DFT results

r²SCAN run on Li2SiN2 in I-42d finished: shear elastic modulus = 94 GPa, Young's modulus (Y) = 221 GPa
r²SCAN run on Mg2TiB4 in R-3m finished: shear elastic modulus = 94 GPa, Young's modulus (Y) = 230 GPa
r²SCAN run on Zn3TeSe2 in P3m1 finished: shear elastic modulus = 28 GPa, Young's modulus (Y) = 73 GPa
r²SCAN run on base-centered orthorhombic (BCO) nitinol finished: shear elastic modulus = 44 GPa, Young's modulus (Y) = 122 GPa; vs expt.: TiNi (austenite, Pm-3m): Young's modulus = 83 GPa (approximate value); TiNi (phase not stated): shear modulus = 27 GPa (parent (austenite) phase)
r2SCAN+U run on GaVO4 in I-4 finished: shear elastic modulus = 10 GPa, Young's modulus (Y) = 22 GPa
PBEsol run on CsMg2Cu3P2 in R-3m finished: shear elastic modulus = 25 GPa, Young's modulus (Y) = 61 GPa
r²SCAN run on Sc3TaC2 in R-3m finished: shear elastic modulus = 63 GPa, Young's modulus (Y) = 158 GPa
r²SCAN run on Ni7CuGe2Si2 in P-62m finished: shear elastic modulus = 44 GPa, Young's modulus (Y) = 121 GPa
r2SCAN+rVV10 run on zinc iodide (ZnI2) in P1 finished: shear elastic modulus = 10 GPa, Young's modulus (Y) = 24 GPa
r²SCAN run on NaSr3SiS3 in Pban finished: shear elastic modulus = 27 GPa, Young's modulus (Y) = 67 GPa
r²SCAN run on Dy3YSe6 in R-3 finished: shear elastic modulus = 21 GPa, Young's modulus (Y) = 56 GPa
r²SCAN run on K2PdSi5S12 in I4/mcm finished: shear elastic modulus = 8 GPa, Young's modulus (Y) = 21 GPa
r2SCAN+rVV10 run on SrCaSeS in R3m finished: shear elastic modulus = 36 GPa, Young's modulus (Y) = 89 GPa
r²SCAN run on Sc2CoSi2 in C2/m finished: shear elastic modulus = 84 GPa, Young's modulus (Y) = 205 GPa
r²SCAN run on SrCe2O4 in Cmcm finished: shear elastic modulus = 40 GPa, Young's modulus (Y) = 105 GPa
PBEsol run on Mo5ReSi2 in P4mm finished: shear elastic modulus = 142 GPa, Young's modulus (Y) = 363 GPa
r²SCAN run on Cu2C3S3 in P-1 finished: shear elastic modulus = 25 GPa, Young's modulus (Y) = 65 GPa
r²SCAN run on Pt3Sn in P63/mmc finished: shear elastic modulus = 49 GPa, Young's modulus (Y) = 137 GPa
r²SCAN run on Cr31Rh5Al4 in P4/mmm finished: shear elastic modulus = 119 GPa, Young's modulus (Y) = 270 GPa
r²SCAN run on Ba5AcZn2Ta4O18 in P2/m finished: shear elastic modulus = 68 GPa, Young's modulus (Y) = 178 GPa
r2SCAN+U run on Sr3Fe2TiO8 in P4/mmm finished: shear elastic modulus = 77 GPa, Young's modulus (Y) = 196 GPa
r²SCAN run on Bi2O5 in C2/c finished: shear elastic modulus = 49 GPa, Young's modulus (Y) = 126 GPa
r²SCAN run on Co2NiCuAl6 in P3m1 finished: shear elastic modulus = 94 GPa, Young's modulus (Y) = 232 GPa
r2SCAN+rVV10 run on arsenic triiodide (AsI3) in R-3 finished: shear elastic modulus = 9 GPa, Young's modulus (Y) = 20 GPa